ωB97M-V//r2SCAN+rVV10 predicts that the etch step *Hf + *OH + HBr(g) → *Hf-Br + H2O(g) (HBr turning OH into H2O; once the site has reacted with 1 HBr) on m-HfO$_{2}$($\bar{1}$11), clean surface (cell area 1.31 nm²) (remark: not checked against measurements; other bonds change too) has an overall activation barrier including product desorption (maximum energy increase from any state to a subsequent one) of 0.60 eV.
PBE0-D3(BJ) gives the gas-phase reaction Ta(NtBu)(OEt)3 → Ta(NtBu)(OEt)2 + OEt (remark: not checked against measurements) a DH_298 (bond dissociation enthalpy) of 454.4 kJ/mol and an entropy of reaction, ΔS$_{rxn}$ (T = 298 K, P = 1 bar) of 217 J/(mol K).
scalar-relativistic Hartree-Fock predicts that a free pair of neutral hydrogen and scandium atoms (state: lowest found, energy reference: free atoms) (remark: not checked against measurements) has an interatomic potential at 0.05 Å of 4311.4 eV, an interatomic potential at 0.07 Å of 2756.5 eV, an interatomic potential at 0.1 Å of 1648.5 eV, an interatomic potential at 0.125 Å of 1169.5 eV, an interatomic potential at 0.15 Å of 874.7 eV and an interatomic potential at 0.2 Å of 542.8 eV.
ωB97M-V/C-PCM//B3LYP-D4 with no outer waters predicts that the aqueous-phase ligand exchange between [As(OH)$_{3}$] and C$_{2}$H$_{5}$NO$_{2}$ yielding [As(C$_{2}$H$_{4}$NO$_{2}$)(OH)$_{2}$] + H$_{2}$O (ligand, in any protonation state: glycinate) (remark: not checked against measurements, and ωB97M-V/SMD's mean absolute error on binding constants is 8.1 log units) has a log K at 25 °C of -4.8.